DFT results

formula & symmetry & functional & calculated minimum direct band gap [eV] & measured \\
\hline
fluorite-type SrCl2 & Fm-3m & evGW0@r2SCAN & 8.610 & band gap = 7.5 eV \\